First-principles data

We ran ωB97M-V/SMD//B3LYP-D4 with no outer waters on [Ni(H2O2)(O2)(H2O)4]+ in aqueous media (octahedral, quartet, ligand bound by 1 O and 1 OH, protonated at O and coordinated O; ligand, in any protonation state: peroxide) (remark: a ligand is largely a radical, so the oxidation state is only formal) and found that its Wiberg bond order from Ni to the ligand's O is 0.24, its Wiberg bond order from Ni to the ligand's OH is 0.16, its lowest Wiberg bond order from Ni to water is 0.15 and its highest Wiberg bond order from Ni to water is 0.17.